Simulation summary

Compound & Space group & Theory & Result \\
\hline
cubic TiV2In(311) slab & Fm-3m & DFT (r2SCAN) & work function 3.8 eV \\
orthorhombic HgCd2TeSe2 & Imm2 & DFT (r2SCAN) & energy of formation -0.5 eV per atom \\
orthorhombic MnTiO2(OH)2 & Fdd2 & hybrid DFT (HSE06) & mean altermagnetic splitting in HSE06 0.031 eV \\
orthorhombic FeCoSi & Pnma & DFT (r2SCAN) & volume 11 Å³ per atom \\